post-abstraction complex for TaCl₅ + CH₃ → TaCl₄ + CH₃Cl (gas phase), doublet state; ωB97M-V//ωB97X-D3(BJ) (remark: not checked against measurements; strong spin-orbit coupling is left out); enthalpy at 298 K relative to the separated reactants -48.8 kJ/mol